Computed values

| Formula | Symmetry | Method | Enthalpy of formation [eV atom⁻¹] |
|---|---|---|---|
| MgIn<sub>2</sub>SnAs<sub>4</sub> | P1, #1 | PET-MAD-S 1.6 (machine-learned potential) | -0.39 |